First-principles data

- CdBr (space group R-3m), temperature: 300: r2SCAN+rVV10 lattice thermal conductivity along the c axis at 300 K (BTE, r2SCAN) 0.65 W m-1 K-1